Calculated properties

SiC (Imm2), N substituting for C, under +2.25% of biaxial strain in the (110) plane, 1 in 16
functional: PBE
remark: doubtful
substitution energy E<sub>sub</sub>: -0.2 eV

α-Ti (P63/mmc), In substituting for Ti, 1 in 36
functional: MACE-MPA-0 (machine-learned potential)
substitution energy E<sub>sub</sub>: -0.4 eV

GeSi5N8 (Pm), C substituting for N (site 6 of 8), 1 in 24
functional: r2SCAN
substitution energy E<sub>sub</sub>: 3.4 eV

trigonal Pt<sub>3</sub>TeSe<sub>5</sub> (P31m, No. 157), Ag<sub>Pt</sub> defect, substitution level 1/9
functional: r2SCAN
remark: doubtful: it includes the strain energy of another functional's geometry
substitution energy E<sub>sub</sub>: 1.5 eV